Calculations on Cd2Hg2SeS3 in C2 with TPSS (remark: doubtful: it includes the strain energy of another functional's geometry) yield an alloy formation enthalpy from the I-42d parent compounds CdHgSe2 and CdHgS2 of 2.826 meV/atom.